DFT results

According to DFT-PBEsol, the band of the rock of SiH3 bonded to Si (4 modes per cell) at the reacting site after the step Si2H6(g) → SiH3* + SiH3* (at an adatom and the nearest rest atom (bare Si and bare Si)) on clean Si(111)-2×2 with adatoms (1.5 nm² per periodic cell) (remark: not checked against measurements; the product may have lower forms) has an infrared intensity (per cell, field normal to the surface) of 0.1 km/mol.

At the rev-vdW-DF2 level, the band of the O-H stretch of OH bonded to two Al (the lower in wavenumber of 2 such; one mode per cell) at the reacting site before the step O-H* + SiMe3(NMe2) → O-SiMe3* + HNMe2 on hydroxyl-terminated α-Al2O3(0001) (15.3 μ-OH/nm²) (1.4 nm² per periodic cell) (remark: not checked against measurements) shows an infrared intensity (per cell, field normal to the surface) of 6.2 km/mol.

According to rev-vdW-DF2, the band of the Ge-O stretch of O bonded to Ge and Mo (mixed with the skeletal bend at Mo bonded to Cl and three O; one mode per cell) at the reacting site after the step O-H* + MoO2Cl2 → O-MoO2Cl* + HCl on dimerized Ge(100)-(2×1) slab with one Ge–OH and one Ge–H bond per dimer (all Ge–OH on the same side of the row) (1.3 nm² per periodic cell) (remark: not checked against measurements; the product may have lower forms) has an infrared intensity (per cell, field normal to the surface) of 0.8 km/mol.

According to rev-vdW-DF2, the band of the bend of OH bonded to Si (the highest in wavenumber of 3 such; one mode per cell) at the reacting site before the step Hf-O-H* + HfCl4 → Hf-O-HfCl3* + HCl (earlier: HfCl4 binds at O-H and loses Cl as HCl, then H2O replaces the grafted group's Cl with OH, releasing HCl (three times)) on α-cristobalite SiO2(101) with 4.9 single silanols per nm² (1.6 nm² cell) (remark: not checked against measurements) has an infrared intensity (per cell, field normal to the surface) of 32 km/mol.

At the r²SCAN+rVV10 level, the band of the umbrella of CH3 bonded to N (mixed with the antisymmetric deformation of CH3 bonded to Si; 2 modes per cell) at the reacting site after the step N-H* + SiMe2(NMe2)2 → N-SiMe2(NMe2)* + HNMe2 on β-Si3N4(0001) with 6.0 NH2 and 6.0 NH per nm² (1.5 nm² cell) (remark: not checked against measurements; the product may have lower forms) shows an infrared intensity (per cell, field normal to the surface) of 0.8 km/mol.

According to DFT-PBEsol, the band of the bend of OH bonded to two Hf (the 4th highest in wavenumber of 4 such; one mode per cell) at the reacting site after the step O-H* + SiMe3(NMe2) → O-SiMe3* + HNMe2 on hydroxylated monoclinic HfO2(-111), with 2.3 terminal OH and 2.3 bridging OH per nm² (1.3 nm² cell) (remark: not checked against measurements; the product may have lower forms) has an infrared intensity (per cell, field normal to the surface) of 27 km/mol.